DFT-LDA gives Y-doped wurtzite GaN with Y on 33.3% of cation sites ((0001) film, 0% biaxial strain, Ga32Y16N48 SQS cell, homogeneous polarization switching via the h-BN-like structure) (remark: the same calculation in r2SCAN+rVV10 missed its lab check; real films switch at far lower fields) an intrinsic switching field from the maximum slope of the energy path, forward of 27.5 MV/cm and a backward-switching intrinsic E_c, from the steepest gradient of the energy–polarization path of 27.6 MV/cm.